Computed values

r2SCAN+rVV10 run on monoclinic Rh2Te2IBr in #8, at 300 K finished: median speed of heat-carrying phonons along the highest-κ direction = 1.6 km s⁻¹, median phonon lifetime (heat-carrying modes, κ_max direction) = 17 ps